{"compound": "hexagonal LaCmCl6", "space_group": "P-6", "method": "DFT-r2SCAN", "calculated electronic band gap [eV]": 4.18}
{"compound": "tetragonal LaAg2Al2", "space_group": "I4/mmm", "method": "DFT-PBEsol", "E_form [eV/atom]": -0.37}
{"compound": "orthorhombic B2SbP", "space_group": "Pmc2_1", "method": "PBEsol+D3(BJ)", "remark": "doubtful: it includes the strain energy of another functional's geometry", "E_form [eV/atom]": 0.05}
{"compound": "tetragonal NbVFe", "space_group": "P4/mmm", "system": "(1,1) superlattice", "method": "DFT (LDA)", "mean atomic volume [Å^3/atom]": 13.2}
{"compound": "rhombohedral Sc3InSe6", "space_group": "R3", "method": "PET-OMat-S (machine-learned potential)", "K0 [GPa]": 62}
{"compound": "tetragonal Re2S2TeSe", "space_group": "P-4m2", "system": "(2,2) superlattice", "method": "PET-MAD-S 1.6 (machine-learned potential)", "E_form [eV/atom]": -0.54}
{"compound": "rhombohedral Mg2ZrTiO6", "space_group": "R3", "system": "(2,2) superlattice", "method": "DFT-r2SCAN", "effective mass of electrons [m_0]": 4.72}
{"compound": "Cu2GeSSe2", "space_group": "Cmc21", "method": "PET-OMat-S (machine-learned potential)", "E_form [eV/atom]": -0.25}
{"compound": "tetragonal MgAgHf2Zr2Pd2", "space_group": "P4mm", "system": "(1,1) superlattice", "method": "PET-MAD-S 1.6 (machine-learned potential)", "elastic stiffness coefficient c44 [GPa]": 64.48, "Poisson's ratio (Voigt–Reuss–Hill average)": 0.290, "longitudinal wave velocity of the polycrystalline aggregate [km s⁻¹]": 3.906, "transverse acoustic velocity vT in polycrystalline form [km s⁻¹]": 2.122, "Debye temperature from elastic constants [K]": 261.6}
{"compound": "monoclinic In2Ga2AsPSb2", "space_group": "P2", "system": "(2,2) superlattice", "method": "DFT-r2SCAN", "E_form [eV/atom]": -0.27}
{"compound": "Sc3Sb2Te", "space_group": "P-3m1", "method": "DFT-r2SCAN", "calculated electronic band gap [eV]": 0.00}
{"compound": "IrGe", "space_group": "P63/mmc", "method": "SOGGA", "elastic stiffness coefficient c33 [GPa]": 452.7, "elastic stiffness coefficient c44 [GPa]": 128.3, "highest phonon frequency at q = 0 for the cell used in the calculation [cm⁻¹]": 221.3, "Poisson's ratio (Voigt–Reuss–Hill average)": 0.352, "longitudinal wave velocity of the polycrystalline aggregate [km s⁻¹]": 4.748, "transverse acoustic velocity vT in polycrystalline form [km s⁻¹]": 2.268}